According to TASK on r2SCAN geometries, hexagonal ZnO (P63mc) with V substituting for 2.78% of the Zn atoms (1.2×10²¹ cm⁻³) (periodically repeated neutral dopants, lattice constants fixed at the undoped r2SCAN values, no SOC) (remark: not checked against measurements) has a calculated average energy of the spin-majority V d gap state, referenced to the valence-band maximum of 1.60 eV, a calculated majority-spin in-gap V d level, bottom relative to E_VBM of 1.59 eV, a calculated upper band edge of the in-gap V d level (majority spin) above the VB edge of 1.62 eV, an occupancy of the majority-spin V d-like gap state of 100 % and a localization on V of the majority-spin V d level in the gap of 81 %.